{"formula": "SnAt2", "sg": "P63mc, hexagonal", "case": "atomically thin sheet, 1L", "xc": "HSE06", "calculated energy band gap [eV]": 2.13}
{"formula": "Mo2V2C3", "sg": "C2/m, monoclinic", "case": "(001) slab, film 5.1 angstroms in thickness", "xc": "r2SCAN", "calculated energy band gap [eV]": 0.00}